DFT results

## Co₂FeGa(100) (Fm-3m) grown on CoB(210) (Pnma)
r2SCAN+rVV10 results
W_sep: 4.70 J/m^2
shortest interatomic distance across the interface: 1.92 Å
Φ(Co₂FeGa) − Φ(CoB): -1.11 eV

## LaCuO₂(01-12) (R-3m) grown on BaCu₄S₃(011) (Cmcm)
r2SCAN+rVV10 results
W_sep: 0.931 J/m^2
shortest interatomic distance across the interface: 1.98 Å
dipole-induced potential shift at the interface: -0.790 eV